* BaRhPtIn2 (P4/nmm), (100) surface, 7.0 Å film: r²SCAN work function 3.59 eV
* tetragonal RbK₂PtO₄ (I4̄m2), (100) face, 15.8 Å thick layer: GGA-PBEsol work function 4.53 eV